Computed values

[r²SCAN] Ni2HfTe2 (R-3m): net magnetization = 0.00 μ_B/atom
[r²SCAN+rVV10] Ba4NBr4F (I222): net magnetization = 0.00 μ_B/atom
[r²SCAN] Fe4O5 (Cmcm): net magnetization = 0.01 μ_B/atom
[r²SCAN+rVV10] UNI2 (Immm): net magnetization = 0.00 μ_B/atom